According to HSE06, Sr2TaNO3 (Immm) (remark: doubtful) has an electron effective mass of 0.28 electron masses.
Experimentally, unstrained ZnTe (F-43m) has an electron mass of 0.124 m_e (conduction band edge). According to HSE06, ZnTe (+1.12% shear strain between [110] and [001]) has an electron effective mass of 0.11 electron masses.